Task: estimate the r2SCAN result for Re8RuOs (Amm2) (wavelength: 633, thickness: 10).
Answer: yellowness b* -2, chroma C* 2, share of sunlight that a flat surface absorbs 35 %, transmittance of daylight through a film 10 nm thick 18 %, width of the hyperbolic range of photon energy 0.00 eV and contrast of the reflectance between polarisations at 633 nm 10 points

Task: estimate the PBEsol result for ZrN (P-3m1) (wavelength: 633, thickness: 10).
Answer: yellowness b* 13, chroma C* 14, share of sunlight that a flat surface absorbs 43 %, transmittance of daylight through a film 10 nm thick 58 %, width of the hyperbolic range of photon energy 0.00 eV and contrast of the reflectance between polarisations at 633 nm 43 points

Q: What does r2SCAN give for U2Mo2C3 (C2/m) (wavelength: 633, thickness: 10)?
A: The yellowness b* is 4, the chroma C* is 5, the share of sunlight that a flat surface absorbs is 46 %, the transmittance of daylight through a film 10 nm thick is 24 %, the width of the hyperbolic range of photon energy is 0.00 eV and the contrast of the reflectance between polarisations at 633 nm is 14 points.

Task: estimate the PBEsol result for CdIn (I41md) (wavelength: 633, thickness: 10).
Answer: yellowness b* 0.0, chroma C* 0.0, share of sunlight that a flat surface absorbs 13 %, transmittance of daylight through a film 10 nm thick 16 %, width of the hyperbolic range of photon energy 0.00 eV and contrast of the reflectance between polarisations at 633 nm 1 points

Task: estimate the r²SCAN+D4 result for PtAuTe4 (P-3m1) (wavelength: 633, thickness: 10).
Answer: yellowness b* 8, chroma C* 8, share of sunlight that a flat surface absorbs 25 %, transmittance of daylight through a film 10 nm thick 24 %, width of the hyperbolic range of photon energy 0.00 eV and contrast of the reflectance between polarisations at 633 nm 4 points

Q: What does r2SCAN give for Li2CrTi9N12 (Cmmm) (wavelength: 633, thickness: 10)?
A: The yellowness b* is -7, the chroma C* is 7, the share of sunlight that a flat surface absorbs is 54 %, the transmittance of daylight through a film 10 nm thick is 54 %, the width of the hyperbolic range of photon energy is 0.00 eV and the contrast of the reflectance between polarisations at 633 nm is 7 points.

Q: What does r2SCAN give for TiFe (Pm-3m) (wavelength: 633, thickness: 10)?
A: The yellowness b* is -1, the chroma C* is 1, the share of sunlight that a flat surface absorbs is 44 %, the transmittance of daylight through a film 10 nm thick is 10 %, the width of the hyperbolic range of photon energy is 0.00 eV and the contrast of the reflectance between polarisations at 633 nm is 0 points.

Q: What does r2SCAN give for ScNiC2 (P4/nmm) (wavelength: 633, thickness: 10)?
A: The yellowness b* is 2, the chroma C* is 3, the share of sunlight that a flat surface absorbs is 51 %, the transmittance of daylight through a film 10 nm thick is 30 %, the width of the hyperbolic range of photon energy is 0.00 eV and the contrast of the reflectance between polarisations at 633 nm is 30 points.